{"formula": "Hf1 Mg3 N6 Ti2", "sg": "C2/m", "xc": "DFT-r2SCAN", "lowest optical phonon at the zone centre (negative if imaginary) [cm⁻¹]": 30.31}
{"formula": "RuPd5", "sg": "P-62m", "case": "+3% uniaxial strain along [11-20]", "xc": "r2SCAN+rVV10", "volume [Å³ per atom]": 14.6}
{"formula": "Ag1 Al1 Hg2 Te4", "sg": "I-42m", "xc": "r2SCANh", "calculated smallest direct gap [eV]": 0.953}
{"formula": "Ag5 Ca1", "sg": "P6/mmm", "xc": "WC", "density of states within about 0.2 eV of the Fermi level [states/eV per atom]": 0.393}
{"formula": "Na1 P1 Pt1 S4", "sg": "I4/mcm", "case": "under 0.5 GPa", "xc": "DFT-PBEsol", "calculated smallest direct gap [eV]": 1.628}
{"formula": "Ga2 Pt1 V1", "sg": "P4/mmm", "xc": "DFT-HSE06", "lowest optical phonon at the zone centre (negative if imaginary) [cm⁻¹]": 66.54}
{"formula": "C3 Ti1 Zr2", "sg": "Immm", "xc": "DFT-r2SCAN", "electron-phonon coupling constant λ": 0.250, "electrons' mean free path at 300 K [nm]": 15.41}
{"formula": "Cd1 O8 S2 Sr1", "sg": "P-3m1", "xc": "MACE-MPA-0 (machine-learned potential)", "shear modulus (Hill average) [GPa]": 18.49, "Young's modulus (Hill average) [GPa]": 49.96, "elastic constant C11 [GPa]": 95.12, "elastic constant C12 [GPa]": 52.33, "elastic constant C13 [GPa]": 36.07, "elastic constant C33 [GPa]": 74.38}
{"formula": "GaBP2", "sg": "P3m1", "xc": "DFT-PBEsol", "formation energy [eV per atom]": -0.15}
{"formula": "NaPtPS2O2", "sg": "Ima2", "xc": "DFT-r2SCAN", "volume [Å³ per atom]": 22.3}
{"formula": "Al1 Pt1 S2", "sg": "R-3m", "xc": "PET-OMAD-S (machine-learned potential)", "remark": "without LO-TO splitting", "highest zone-center phonon [cm⁻¹]": 440}
{"formula": "cubic tantalum monocarbide", "case": "-0.5% (110) biaxial strain", "xc": "LDA (VWN)", "calculated band gap [eV]": 0.00}